Relaxed structures from a DFT study of the aqueous cleavage of the Al-N bond of AlCl2(H2O)-NHAl(OH)2(H2O) (a cluster model of AlN) by OH⁻; 3 further explicit waters, hydrolysis

They can include metastable forms and fragments. Learned potentials proposed many of the starting structures.

The reactants' complex (2 Al, 2 Cl, 14 H, 1 N and 8 O atoms, charge -1, singlet), relaxed in B3LYP-D4 in a continuum of water:
27
pbc="F F F"
O -0.531 -3.436 -0.178
Al -0.287 -1.746 0.224
O 1.367 -1.369 0.749
O -1.422 -1.313 1.497
N -0.534 -0.666 -1.339
Al -0.957 1.221 -1.312
O -1.492 2.323 -0.022
Cl -3.255 0.636 -1.723
Cl -0.589 2.071 -3.33
O 0.874 1.631 -0.735
O -1.269 1.221 2.471
O 2.761 -0.223 -1.286
O 1.405 1.153 1.832
H -0.014 -3.806 -0.906
H 1.814 -2.034 1.291
H -2.346 -1.572 1.376
H 1.604 1.061 -1.097
H -1.271 -1.118 -1.889
H 1.028 1.585 0.256
H -2.449 2.457 -0.046
H -1.371 0.272 2.202
H 3.651 0.039 -1.007
H -1.38 1.695 1.608
H 0.499 1.222 2.22
H 2.378 -0.722 -0.518
H 0.32 -0.785 -1.898
H 1.466 0.204 1.558

The products' complex (2 Al, 2 Cl, 14 H, 1 N and 8 O atoms, charge -1, singlet), relaxed in B3LYP-D4 in a continuum of water:
27
pbc="F F F"
O 0.97 -2.84 -0.005
Al 0.57 -1.376 0.853
O 0.274 -1.652 2.561
O 1.621 0.004 0.519
N -1.158 -0.747 0.249
Al 0.552 -0.043 -3.152
O 1.76 0.697 -2.158
Cl 0.679 0.807 -5.16
Cl 0.891 -2.216 -3.35
O 0.148 2.173 1.352
O -1.045 0.215 -2.463
O -0.979 0.626 3.433
O -1.404 2.551 -0.958
H 1.055 -2.768 -0.969
H 0.997 -1.959 3.125
H -0.306 1.734 2.106
H 2.52 -0.015 0.876
H -1.878 -1.471 0.337
H -1.483 0.057 0.795
H 1.741 0.464 -1.202
H 0.764 1.473 1.029
H -1.152 -0.443 -0.747
H -1.825 -0.075 -2.955
H -0.507 -0.22 3.221
H -0.654 0.885 4.308
H -0.887 2.394 -0.136
H -1.266 1.746 -1.505

The products' complex (2 Al, 2 Cl, 14 H, 1 N and 8 O atoms, charge -1, singlet), relaxed in B3LYP-D4 in a continuum of water:
27
pbc="F F F"
O -0.698 -1.525 3.084
Al -0.293 -0.486 1.694
O 1.125 0.59 1.668
O -1.396 -0.53 0.269
N -1.362 1.032 2.573
Al 1.283 0.048 -2.278
O 2.078 -1.125 -1.183
Cl 3.336 1.309 -2.411
Cl 1.306 -0.539 -4.43
O 0.799 -1.96 0.872
O 0.401 1.527 -1.825
O -1.968 2.059 -0.689
O -0.401 -0.908 -2.007
H -0.296 -2.403 3.091
H 1.908 0.279 1.196
H 0.308 -2.76 0.628
H -1.841 0.316 0.064
H -0.958 1.305 3.473
H -1.388 1.878 1.998
H 3.009 -0.933 -1.004
H 1.321 -1.671 0.04
H -2.336 0.777 2.76
H -1.103 1.88 -1.156
H -0.378 -1.856 -2.203
H -2.615 2.192 -1.397
H -0.811 -0.803 -1.047
H 0.97 2.307 -1.782
